Computed values

formula & system & method & remark & energy of the heaped or upright form less the flat-lying form [eV] \\
\hline
W_3 on TiN(111) with the next N plane completely substituted by F & no chemical reaction with the support & r²SCAN+rVV10 & this method missed its lab check; rests on an intact structure that is metastable against reacting with the surface; an idealized termination & 0.13 \\